## Sc2Co3Ga in P-3m1, no. 164, (10-12) surface
RPBE results
remark: on (10−12), next to Co and Sc, at a higher saddle than the lowest, with the bond at 1.81 Å
RPBE transition-state energy for N2 dissociation: -0.60 eV

## TlSbO3 in P6322, no. 182
hybrid DFT (HSE06) results
calculated direct gap Eg^dir: 3.26 eV
calculated energy gap including spin-orbit interaction: 3.14 eV

## Mg3ZnS4 in I-42m, no. 121
DFT (r2SCAN) results
self-trapping energy EST of a hole: 0.01 eV
depth of the in-gap state of the self-trapped hole: 0.66 eV

## K4Te2S in P42/mcm, no. 132
hybrid DFT (HSE06) results
calculated direct gap Eg^dir: 1.99 eV

## Zr3WRe5 in Cmcm, no. 63, (110) surface
DFT (r2SCAN) results
E_surf: 2.98 J/m^2

## K2Ba2Ni3TeO12 in P-3m1, no. 164
r²SCAN+U results
weighted surface energy γ̄ (Wulff shape): 0.56 J/m^2
fraction of the Wulff shape covered by the predominant {hkl} family: 79 %
particle flatness (Wulff model): 1
degree of elongation of the equilibrium particle shape: 3.27
ECS sphericity: 0.78
formation energy of a 5 nm nanoparticle: -1.528 eV per atom

## Ba2SiTe2S2 in P21/m, no. 11
r²SCAN+rVV10 results
compression modulus: 32 GPa

## NaBa2SrCdAsS3 in R3m, no. 160
an optimally tuned hybrid (PBE-based) results
tuned percentage of short-range HF exchange: 26.3 %
mean-square spread of the Wannier orbital chosen for optimal tuning: 4.05 Å²

## Mg3Sc2Al8Te8S10 in R-3m
DFT (r2SCAN) results
compression modulus: 22 GPa

## Ru4SnGe2Si in P1, no. 1
DFT (r2SCAN) results
average volume per atom: 14.8 Å^3/atom

## Tl2SrTe2 in P4/nmm, no. 129
optB86b-vdW results
formation energy: -0.83 eV per atom

## La4Pb3 in I-43d
DFT (r2SCAN) results
total magnetic moment per atom: 0.00 μB/atom

## MgPd2As in Pnma, no. 62, (100) surface
DFT (r2SCAN) results
vacuum work function: 4.02 eV

## HgZn5O6 in P31m, no. 157
r²SCAN+rVV10 results
average volume per atom: 12.5 Å^3/atom

## Th3Te in Pbcm, no. 57
DFT (r2SCAN) results
weighted surface energy γ̄ (Wulff shape): 0.46 J/m^2
fraction of the Wulff shape covered by the predominant {hkl} family: 67 %
particle flatness (Wulff model): 3.6
degree of elongation of the equilibrium particle shape: 1.06
ECS sphericity: 0.67
formation energy of a 5 nm nanoparticle: -0.348 eV per atom

## Hf2TiO3N2 in Cmc21, no. 36, (110) surface
DFT (r2SCAN) results
E_surf: 1.04 J/m^2